Simulation summary

Task: estimate the DFT-LDA result for CoRhRu2 in P2/m.
Answer: shortest center-to-vertex distance in the Rh coordination polyhedron 2.591 Å and d_max from Rh to its first coordination shell 2.607 Å

Task: estimate the DFT (PBE) result for Pd3Rh3SbBi5 in Cm.
Answer: shortest center-to-vertex distance in the Rh coordination polyhedron 2.728 Å and d_max from Rh to its first coordination shell 2.928 Å

Q: What does DFT (PBEsol) give for RhIr3 in C2/m?
A: The shortest center-to-vertex distance in the Rh coordination polyhedron is 2.691 Å and the d_max from Rh to its first coordination shell is 2.713 Å.

Q: What does DFT (PBE) give for RhSi in P21/c?
A: The shortest center-to-vertex distance in the Rh coordination polyhedron is 2.421 Å and the d_max from Rh to its first coordination shell is 3.019 Å.

Task: estimate the DFT (PBE) result for Pd2Rh in C2/m.
Answer: shortest center-to-vertex distance in the Rh coordination polyhedron 2.665 Å and d_max from Rh to its first coordination shell 2.802 Å